First-principles data

Formula & Case & Functional & Remark & log10 of the attempt frequency for reaction from the adsorbed state in s⁻¹ at 250 °C & log10 of the first-order rate constant for reaction of the adsorbed species, in s⁻¹, at 250 °C \\
\hline
amorphous SiO2 with 4.1 OH per 100 Å² of surface & reaction [C7H17NO2Si]H* + HfCl4 → [C7H17NO2Si]HfCl3* + HCl at a full inhibitor layer of (3-aminopropyl)triethoxysilane (bound by APTES + H* → SiC7H18NO2* + C2H6O; 1.4 per nm²), 1.45 nm² supercell, gas pressure 10 Pa & transition-state theory on r2SCAN+rVV10 & not checked against measurements; from a constrained structure, not a true saddle; one patch of a glass that a learned potential made; the products lie above the transition state; the slab has a lower form; with estimated vibrations & 13.1 & 2.3 \\